| crystal | symmetry | functional | result |
|---|---|---|---|
| Sc5Si3 | I4/mcm | r²SCAN | magnetization 0.15 T; spin polarization ratio at the Fermi level 31 % |
| MgFe3P2 | C2/m | r²SCAN | magnetization 0.013 T; spin polarization ratio at the Fermi level -7 % |
| C4H12CuN2O4 | P21/c | r2SCAN+rVV10 | magnetization 0.063 T |
| Y3ZnGa3 | C2/m | r²SCAN | magnetization 0.049 T; spin polarization ratio at the Fermi level 29 % |
| AgMnV2O7 | C2 | r2SCAN+U | magnetization 0.33 T |
| Mg2MoPt9 | P4/mmm | r²SCAN | magnetization 0.020 T; spin polarization ratio at the Fermi level 7 % |
| HfVCo4 | F-43m | r²SCAN | magnetization 1.08 T; spin polarization ratio at the Fermi level -65 % |
| hureaulite (Mn5(HPO4)2(PO4)2·4H2O) | - | r2SCAN+U | magnetization 0.15 T |
| MgNi14Cu | Amm2 | r²SCAN | magnetization 0.60 T; spin polarization ratio at the Fermi level -69 % |
| Tl3Np3ZrS8 | R-3m | r2SCAN+rVV10 | magnetization 0.34 T |
| Mn2IrBr8 | C2/m | r2SCAN+U+rVV10 | magnetization 0.35 T; spin polarization ratio at the Fermi level 100 % |
| FeRh2Pt6 | P42/mnm | r²SCAN | magnetization 0.52 T; spin polarization ratio at the Fermi level 12 % |
| Cs2EuCl5 | Pnma | r2SCAN+rVV10 | magnetization 0.26 T |
| Ta2WTe2Se4 | P3m1 | r2SCAN+rVV10 | magnetization 0.082 T; spin polarization ratio at the Fermi level -38 % |
| AgCr2S4 | C2/m | r²SCAN | magnetization 0.46 T; spin polarization ratio at the Fermi level 70 % |
| SrUI6 | C2/c | r2SCAN+rVV10 | magnetization 0.063 T |
| Cs5Ac2F12 | C2/m | r²SCAN | magnetization 0.025 T; spin polarization ratio at the Fermi level -100 % |
| EuMoO4F | P21/c | r²SCAN | magnetization 0.68 T |
| Tl3Pu2TiS6 | C2/m | r²SCAN | magnetization 0.42 T |
| Eu(BF4)Cl | Pmn21 | r²SCAN | magnetization 0.81 T |
| Ce4N2S3 | C2/m | r²SCAN | magnetization 0.21 T; spin polarization ratio at the Fermi level 84 % |
| YCrBr6 | C2 | r2SCAN+U+rVV10 | magnetization 0.14 T |
| FePt2Zn | Pmmm | r²SCAN | magnetization 0.79 T; spin polarization ratio at the Fermi level -45 % |
| Mg2Cr3VS8 | R-3m | r²SCAN | magnetization 0.48 T |